Computed values

* Cu1 Pt5 (P4/mmm): MS-PBEl density of electronic states g(E) within roughly 0.2 eV on either side of the Fermi level 1.425 states/eV per atom
* Ga1 N1 Ti2 (R-3m), under 5 GPa: DFT-PBEsol density of electronic states g(E) within roughly 0.2 eV on either side of the Fermi level 0.391 states/eV per atom, average Fermi velocity 3.529 10⁵ m/s
* Cu3 S2 (R32): DFT-PBEsol (remark: doubtful: the average over energy may be far from the value at the Fermi level itself, and can even change the other way) density of electronic states g(E) within roughly 0.2 eV on either side of the Fermi level 1.002 states/eV per atom
* Cr1 Sn4 (Im-3m): PBEsol+SOC density of electronic states g(E) within roughly 0.2 eV on either side of the Fermi level 0.624 states/eV per atom, maximum local spin moment 2.692 Bohr magnetons, largest orbital moment magnitude on any atom 0.008 Bohr magnetons
* B3 Mo1 (R-3m): WC density of electronic states g(E) within roughly 0.2 eV on either side of the Fermi level 0.118 states/eV per atom
* Ca1 La1 (R-3m): r2SCAN+D3(BJ) density of electronic states g(E) within roughly 0.2 eV on either side of the Fermi level 1.731 states/eV per atom, average Fermi velocity 2.824 10⁵ m/s
* Al1 Ni1 Ru1 Sc1 (F-43m): r2SCAN+rVV10 density of electronic states g(E) within roughly 0.2 eV on either side of the Fermi level 0.229 states/eV per atom, average Fermi velocity 3.866 10⁵ m/s
* Ti2Pt2Ni2InAl (P-4m2), +1% uniaxial strain along [001]: r2SCAN+rVV10 density of electronic states g(E) within roughly 0.2 eV on either side of the Fermi level 0.769 states/eV per atom
* Ni3 W1 (Pm-3m): HISS density of electronic states g(E) within roughly 0.2 eV on either side of the Fermi level 0.412 states/eV per atom, spin polarization ratio near the Fermi energy 92.46 %, maximum local spin moment 0.980 Bohr magnetons
* Hf1 N1 V2 (P4/nmm), at the lattice parameters of TiV2N: AM05 density of electronic states g(E) within roughly 0.2 eV on either side of the Fermi level 0.902 states/eV per atom
* La2AsTe (R-3m), +1% biaxial strain in the (11-20) plane, other dimensions held: DFT-r2SCAN density of electronic states g(E) within roughly 0.2 eV on either side of the Fermi level 0.452 states/eV per atom, average Fermi velocity 5.239 10⁵ m/s, strain-induced change in total energy 2.870 meV atom⁻¹, average in-plane normal stress (+ tensile, − compressive) 1.405 GPa
* Cd1 N2 Ta1 (I41/amd): DFT-PBEsol density of electronic states g(E) within roughly 0.2 eV on either side of the Fermi level 0.452 states/eV per atom
* Ti2In (Cmcm), -1.5% biaxial strain in the (001) plane: HSEsol density of electronic states g(E) within roughly 0.2 eV on either side of the Fermi level 0.470 states/eV per atom, strain-induced change in total energy 7.728 meV atom⁻¹, average in-plane normal stress (+ tensile, − compressive) -4.837 GPa
* Cu1 In1 (P63/mmc), under 10 GPa: r2SCAN+SOC density of electronic states g(E) within roughly 0.2 eV on either side of the Fermi level 0.406 states/eV per atom, average Fermi velocity 10.79 10⁵ m/s
* Ir1 Ni1 Si2 Zr1 (I-4m2): HISS density of electronic states g(E) within roughly 0.2 eV on either side of the Fermi level 0.382 states/eV per atom, shear modulus (VRH average) 115.0 GPa, isotropic Young's modulus in the Voigt–Reuss–Hill (VRH) scheme 294.4 GPa, elastic stiffness constant C11 349.6 GPa, elastic stiffness constant C12 161.5 GPa, elastic stiffness constant C13 143.1 GPa
* AlB2-type ScB2: DFT-r2SCAN density of electronic states g(E) within roughly 0.2 eV on either side of the Fermi level 0.282 states/eV per atom, average Fermi velocity 6.299 10⁵ m/s
* Au3 Bi2 In1 (I4/mmm): DFT-r2SCAN (remark: doubtful) density of electronic states g(E) within roughly 0.2 eV on either side of the Fermi level 0.462 states/eV per atom
* AgPt3 (Pmmm): DFT-HSE06 density of electronic states g(E) within roughly 0.2 eV on either side of the Fermi level 0.712 states/eV per atom
* As1 La2 Se1 (P4/mmm): DFT-r2SCAN density of electronic states g(E) within roughly 0.2 eV on either side of the Fermi level 0.386 states/eV per atom, average Fermi velocity 6.748 10⁵ m/s, shear modulus (VRH average) 42.03 GPa, isotropic Young's modulus in the Voigt–Reuss–Hill (VRH) scheme 105.8 GPa, elastic stiffness constant C11 126.1 GPa, elastic stiffness constant C12 70.71 GPa
* Nb1 Pt2 S2 Se4 (P3m1): r2SCAN+rVV10 density of electronic states g(E) within roughly 0.2 eV on either side of the Fermi level 0.326 states/eV per atom
* Ge5 Si1 Sn4 (R3m), under 0.5 GPa: DFT-r2SCAN density of electronic states g(E) within roughly 0.2 eV on either side of the Fermi level 0.068 states/eV per atom
* Na1 Pd2 (Fd-3m): MS-PBEl density of electronic states g(E) within roughly 0.2 eV on either side of the Fermi level 0.482 states/eV per atom
* Cu1 Pt1 Sr1 Zn1 (R3m), uniaxial strain ∥ [1-100]: +2.4%: DFT-HSE06 density of electronic states g(E) within roughly 0.2 eV on either side of the Fermi level 0.353 states/eV per atom, average Fermi velocity 7.142 10⁵ m/s, strain-induced change in total energy 3.184 meV atom⁻¹, applied uniaxial stress (σ > 0 for tension) 1.905 GPa
* Ag3 In1 (P63/mmc), at the lattice parameters of Pd3In: DFT-HSE06 density of electronic states g(E) within roughly 0.2 eV on either side of the Fermi level 0.258 states/eV per atom